First-principles data

| compound | system | theory | remark | result |
|---|---|---|---|---|
| N substituting for O in a TaN(001)/monoclinic HfO₂(001)/TaN(001) stack | 2.1 Å from the outermost atomic plane of the electrode at interface 1, coordinated by 2 Hf and 1 Ta, 7.5×10¹³ cm⁻² | hybrid DFT (HSE06) | one site in one model; includes a wider rearrangement of the stack; only its sign was checked against measurements | electron barrier shift (positive for an increase in effective work function) -0.33 eV |
| alpha-alumina | Sb-on-Al substitution, charge +1, spin 1/2, about C3 symmetry, nucleus: Al with 6 O at 1.83 to 2.00 Å, 3.47 Å from the atom with the most spin, mean of 3 alike | r2SCAN on HSE06 geometries | this charge is never the stable one; the isotropic part lacks core polarization | ²⁷Al Fermi contact coupling A_iso -2.04 MHz; ²⁷Al anisotropic hyperfine constant b (A∥ = a + 2b) 0.47 MHz |
| c-boron nitride | missing N atom neighboring H in an interstitial position, most favourable atomic arrangement for each defect charge | hybrid DFT (HSE06) | not checked against measurements | (+1/0) charge transition level above the VBM at -1.5% hydrostatic volume change 3.365 eV; (+1/0) charge transition level above the VBM at +1.5% hydrostatic volume change 3.426 eV; charge transition level ε(+1/0) relative to the VBM at +2% biaxial strain in the (001) plane, most favorable defect orientation 3.286 eV; CTL (+1/0) from the valence band edge at -1% strain, [110] uniaxial loading, most favourable orientation 3.261 eV; CTL (+1/0) from the valence band edge at +1% strain, [110] uniaxial loading, most favourable orientation 3.300 eV |
| amorphous indium gallium zinc oxide with an atomic ratio of In:Ga:Zn = 1:2:1 | In atom (bonded to 5 O at 2.05 to 2.21 Å), melt-quench model no. 4, without defects | LAK on r2SCAN geometries | such values missed their lab check, which had only other elements; a learned potential made the glass | quadrupole coupling constant C_Q of ¹¹⁵In 327 MHz |
| polar orthorhombic (Pca21) ZrO2 with Sc on 6.25% of the cation sites and compensating vacancies on 1.56% of the O sites | (001) film at -2% biaxial strain, one quasi-random Zr30Sc2O63 cell, uniform polarization reversal through the tetragonal structure | DFT (PBEsol) | not checked against measurements | ferroelectric switching energy barrier 29.2 meV per formula unit; energy of the polarization-reversed state with respect to the starting state, for a fixed dopant arrangement 4.6 meV per formula unit; P_s = ΔP/2 along the c axis 56.1 μC/cm2 |
| reaction of water with Si(OH)₃-OGe(OH)₃ (SiGe oxide cluster model) that breaks the Si–O bond in aqueous solution | extra explicit H2O: 3, medium: pure water, mechanism: associative | ωB97M-V/C-PCM//B3LYP-D4 | this method missed its lab check | Gibbs free energy barrier at 25 °C (largest rise from the reactants or any preceding minimum) 85.9 kJ/mol; log10 of the Eyring rate constant per bond (s⁻¹) in pure water at 25 °C -2.3 |
| 4H-SiC(0001), with one H on each top Si atom | surface Si atom (bonded to 3 C, and to O and Ru of the adsorbate; 0.1 Å above the adsorbate-free surface's top heavy atom; one of 2 alike) beside reacted RuO4 (split into ORu (on C and Si) and 3 × OH (with H from the slab, on Si)), coverage 1.02 per nm² | HSE06 ΔSCF on r2SCAN+rVV10 geometries | its lab check passed, but had no case like this; other products may be lower | Si 2p3/2 core ionization energy (relative to the vacuum level of the surface with no adsorbate, calibrated using one experimental peak) 106.04 eV; Si 2p3/2 core-level shift with respect to the substrate line 0.40 eV |
| clean Ru(0001) surface | band of the Mo-Cl stretch of Cl bonded to Mo and Ru (one mode per cell) at the reacting site after the step MoOCl4 → MoOCl3* + Cl*, supercell cross-section 1.0 nm² | DFT (PBEsol) | the product may have lower forms | mean bond distance of the stretching bonds 2.344 Å |